Simulation summary

Zn7CaO8 (space group P3m1) by r²SCAN, at 300 K with vibrations → phonon-corrected volume V at room temperature from the r2SCAN meta-GGA 12.49 Å³ per atom
KHf2SbO6 (space group R3m) by r2SCAN → mass per unit volume 6.96 g/cc, crystal binding energy relative to isolated atoms 6.20 eV/atom
Ni4La3As4O2 (space group I4/mmm) by r2SCAN → mass per unit volume 7.20 g/cc, decomposition energy ΔE_d (compound minus competing phases) 11 meV/atom, crystal binding energy relative to isolated atoms 5.26 eV/atom, electronic DOS g(E_F) 0.41 per eV per atom
WPbBa2O6 (space group Fm-3m) by HSE06 → calculated min. direct gap 2.78 eV, mass per unit volume 7.75 g/cc, decomposition energy ΔE_d (compound minus competing phases) 112 meV/atom
DyCl3 (space group C2/m) by HSE06 (remark: 4f levels left out) → calculated min. direct gap 6.09 eV
GaF3 (space group R-3c) by r²SCAN+U → heat of formation -2.9 eV/atom; vs observed: formation enthalpy -1163 kJ/mol (298 K)
ordered Cd0.5Zn0.5SiSb2 (space group I-4) by r²SCAN+rVV10 → conduction-band density of states effective mass 0.33 m₀, electron effective mass in the lightest direction 0.17 m₀, electron effective mass in the heaviest direction 0.18 m₀, interband spacing to the next-higher band at the electron band edge 0.34 eV, hole density-of-states effective mass 0.45 m₀, effective hole mass m_h* along the direction of smallest mass 0.27 m₀
Cu2Mg2Ca3As4 (space group P-3m1) by r²SCAN+rVV10, from the elastic constants → v_L (polycrystal) 5.44 km s⁻¹, polycrystalline transverse sound velocity 3.29 km s⁻¹, Debye characteristic temperature from elastic data 391 K